Simulation summary

* HfWSi (P3m1): DFT-PBEsol density of electronic states g(E) within roughly 0.2 eV on either side of the Fermi level 0.477 states/eV per atom, avg. Fermi velocity vF 3.563 10⁵ m/s, Hill shear modulus 36.85 GPa, Hill-averaged Young's modulus 102.9 GPa, elastic stiffness coefficient c11 213.0 GPa, elastic stiffness coefficient c12 117.8 GPa